compound; symmetry; system; method; ionization energy [eV]
MgCd4Se2Te3; R3m; (11-20) surface, 8.9 Å film; SCAN; 5.76
Cs2Ga2As2O; -; (110) film, about 8 Å thick (on the ordered crystal's own axes), with Rb for the outermost Cs; LDA; 3.49
RbHgBr3 (rubidium mercury bromide); C2/m; (0 0 1)-oriented surface, 15.3 Å film; LDA; 6.42
InGaAl2O6; C2/c; (001) surface, 7.8 Å film; TM; 6.60